Calculated properties

Calculations on paolovite (SnPd2) (after r2SCAN structural relaxation, unit cell with b < a < c) with LAK yield an average Fermi velocity of 7.48 ×10⁵ m/s.
Calculations on MgCu2-type Pt2Y (structure optimized with r2SCAN) with LAK yield an average Fermi velocity of 5.10 ×10⁵ m/s.
With DFT-PBEsol, we obtain for CuTiSi in Pnma, orthorhombic (after r2SCAN structural relaxation, unit cell with b < a < c) an average Fermi velocity of 2.45 ×10⁵ m/s.
With DFT-r2SCAN, we obtain for CeMg2Si2-type Pd2BaAs2 (structure optimized with r2SCAN) an average Fermi velocity of 8.22 ×10⁵ m/s.
With LAK, we obtain for bcc niobium (structure optimized with r2SCAN) an average Fermi velocity of 6.90 ×10⁵ m/s.
Calculations on SnAu2Y2 in P42/mnm, tetragonal (structure optimized with r2SCAN) with DFT-HSE06 yield an average Fermi velocity of 6.65 ×10⁵ m/s.
Calculations on CuLaSi in P63/mmc, hexagonal (structure optimized with r2SCAN) with DFT-HSE06 yield an average Fermi velocity of 5.25 ×10⁵ m/s.
With LAK, we obtain for LaNi2AsN in Cmcm (r2SCAN structure, axes a < c < b) an average Fermi velocity of 3.11 ×10⁵ m/s.
Calculations on Zr5Sb3S in P63/mcm, hexagonal (structure optimized with r2SCAN) with LAK yield an average Fermi velocity of 3.97 ×10⁵ m/s.
Calculations on In4La3Ge in I4/mcm, tetragonal (structure optimized with r2SCAN) with DFT-PBEsol yield an average Fermi velocity of 2.90 ×10⁵ m/s.
Calculations on Fe2P-type Pt2Ge in P-62m (r2SCAN structure) with DFT-HSE06 yield an average Fermi velocity of 9.07 ×10⁵ m/s.
Calculations on Ga2Nb3 in P4/mbm, tetragonal (structure optimized with r2SCAN) with DFT-r2SCAN yield an average Fermi velocity of 5.04 ×10⁵ m/s.
Calculations on SnNaS2 in R-3m, rhombohedral (structure optimized with r2SCAN) with r2SCAN + SOC (remark: the lattice has imaginary phonons at 295 K in one or more functionals) yield an average Fermi velocity of 3.93 ×10⁵ m/s.
Calculations on monoclinic Ni3Ta (structure optimized with r2SCAN, axes chosen so that c > b > a) with DFT-PBEsol yield an average Fermi velocity of 3.07 ×10⁵ m/s.
Calculations on RhGe4 in P3121, trigonal (structure optimized with r2SCAN) with LAK yield an average Fermi velocity of 3.61 ×10⁵ m/s.
Calculations on Ta3SnS6 in P63/mcm, hexagonal (structure optimized with r2SCAN) with LAK yield an average Fermi velocity of 4.38 ×10⁵ m/s.
With r2SCAN + SOC, we obtain for Rh5Sr2B4 in Fmmm, orthorhombic (structure optimized with r2SCAN, axes chosen so that c > b > a) an average Fermi velocity of 4.22 ×10⁵ m/s.
Calculations on Ru7B3 in P63mc (r2SCAN structure) with DFT-HSE06 yield an average Fermi velocity of 2.71 ×10⁵ m/s.
Calculations on CsCl-type ZnAu (structure optimized with r2SCAN) with LAK (remark: the lattice has imaginary phonons at 295 K in one or more functionals) yield an average Fermi velocity of 16.0 ×10⁵ m/s.
Calculations on Mo3CoB3 in Cmcm (r2SCAN structure, axes a < b < c) with r2SCAN + SOC yield an average Fermi velocity of 3.03 ×10⁵ m/s.
Calculations on Pd3Pb2As in Cmc21 (r2SCAN structure, axes c < b < a) with r2SCAN + SOC yield an average Fermi velocity of 5.68 ×10⁵ m/s.
With r2SCAN + SOC, we obtain for γ''-NbNi3 in I4/mmm (r2SCAN structure) an average Fermi velocity of 4.89 ×10⁵ m/s.
With r2SCAN + SOC, we obtain for Au3Cd5 in I4/mcm (r2SCAN structure) an average Fermi velocity of 12.1 ×10⁵ m/s.
Calculations on Rh3YSi2 in P6/mmm, hexagonal (structure optimized with r2SCAN) with r2SCAN + SOC yield an average Fermi velocity of 8.43 ×10⁵ m/s.